Relaxed structures from a DFT study of the aqueous cleavage of the Si-O bond of Si(OSiH3)2(OH)-OH (a cluster model of SiO2) by HF; 3 further explicit waters

They can include metastable forms and fragments. Learned potentials proposed many of the starting structures.

An intermediate (1 F, 15 H, 7 O and 3 Si atoms, singlet), relaxed in B3LYP-D4 in a continuum of water:
26
pbc="F F F"
O -1.01 -0.826 0.181
Si 0.415 0.165 -0.49
O -0.678 1.364 -0.804
Si -0.607 2.877 -1.453
O 0.66 -1.063 -1.567
Si 1.744 -1.372 -2.769
O 1.129 0.075 1.022
F 1.728 1.084 -1.116
O -0.187 0.994 3.276
O -0.402 -3.226 1.09
O -2.487 0.337 1.997
H 0.53 -3.264 1.359
H 0.278 3.761 -0.657
H -0.128 2.834 -2.855
H -1.986 3.421 -1.427
H 1.659 -0.351 -3.841
H 3.13 -1.42 -2.243
H 1.394 -2.698 -3.333
H 2.007 0.484 1.055
H -1.743 0.655 2.571
H 0.342 0.63 2.527
H 0.013 0.42 4.031
H -0.784 -1.741 0.524
H -0.487 -3.904 0.401
H -2.919 1.139 1.664
H -1.613 -0.374 0.856

The reactants' complex (1 F, 15 H, 7 O and 3 Si atoms, singlet), relaxed in B3LYP-D4 in a continuum of water:
26
pbc="F F F"
O -0.864 0.557 -0.578
Si -0.047 0.325 0.818
O -0.306 1.55 1.849
Si -0.742 3.122 2.078
O 1.513 0.258 0.381
Si 2.994 -0.454 0.425
O -0.501 -1.019 1.618
F -0.056 -3.304 0.285
O -3.449 1.187 -0.446
O 0.227 -0.569 -2.813
O 0.937 -2.934 -1.858
H -1.84 0.759 -0.539
H -1.028 3.309 3.518
H 0.366 4.016 1.663
H -1.953 3.43 1.278
H 2.924 -1.727 1.182
H 3.433 -0.723 -0.964
H 3.951 0.467 1.081
H -0.368 -1.883 1.165
H 0.391 -3.132 -0.641
H -3.521 1.992 0.093
H -3.982 0.528 0.028
H -0.231 -0.116 -2.064
H -0.441 -0.655 -3.51
H 0.683 -2.037 -2.234
H 1.906 -2.948 -1.814
